{"compound": "V2ZrBaO8", "space_group": "C2/m", "method": "r2SCAN meta-GGA", "non-SOC r2SCAN band gap [eV]": 3.44}
{"compound": "BaSb2S4", "space_group": "Cmcm", "method": "HSE06 hybrid DFT", "calculated band gap [eV]": 0.64}
{"compound": "Ni3Y2Si2", "space_group": "C2/m", "method": "r2SCAN meta-GGA", "Y-4d N(EF) per eV per Y atom": 0.84, "Ni-3d N(EF) per eV per Ni atom": 0.53, "Si-3p N(EF) per eV per Si atom": 0.38}
{"compound": "LaSc3Fe", "space_group": "Pm-3m", "method": "r2SCAN meta-GGA", "bare plasma frequency ωpl [eV]": 2.78, "Fermi velocity vF (rms) [×10⁵ m/s]": 2.78, "product of resistivity and mean free path [×10⁻¹⁶ Ω m²]": 19.2}
{"compound": "WTe2", "space_group": "C2/m", "method": "r2SCAN+rVV10", "W-5d N(EF) per eV per W atom": 0.19, "Te-5s N(EF) per eV per Te atom": 0.001, "Te-5p N(EF) per eV per Te atom": 0.12}
{"compound": "TlPuO5As", "space_group": "C2/c", "method": "r2SCAN meta-GGA", "saturation magnetisation μ_0M_s [T]": 0.35}
{"compound": "mackinawite (iron(II) sulfide)", "space_group": "P4/nmm", "method": "r2SCAN+rVV10", "hole eff. mass (ab plane) [m_0]": 1.2, "hole effective mass along [001] [m_0]": 44}
{"compound": "Cd2BO3F", "space_group": "Pnma", "method": "HSE06 hybrid DFT", "calculated band gap [eV]": 3.50}
{"compound": "C4H10N4S2", "space_group": "P21/c", "method": "r2SCAN+rVV10", "energy spacing of the two uppermost valence bands [eV]": 0.00}
{"compound": "Zn3SrBa", "space_group": "Cmcm", "method": "r2SCAN+rVV10", "magnitude of the Sr quadrupole coupling constant [MHz]": 15.1, "highest Sr NQR frequency [MHz]": 2.52}
{"compound": "ZnMn3P4O14", "space_group": "P21/c", "method": "r2SCAN+U", "Zn 3d orbital occupancy per atom": 10, "normalized first moment of the occupied Zn 3d projected density of states about the VBM [eV]": -5.68, "Mn 3d orbital occupancy per atom": 5.2, "normalized first moment of the occupied Mn 3d projected density of states about the VBM [eV]": -2.17, "P 3p orbital occupancy per atom": 1.1, "normalized first moment of the occupied P 3p projected density of states about the VBM [eV]": -6.55}
{"compound": "Ca6ZnIn5", "space_group": "Cmmm", "method": "r2SCAN meta-GGA", "cell volume per atom [Å3/atom]": 27.7}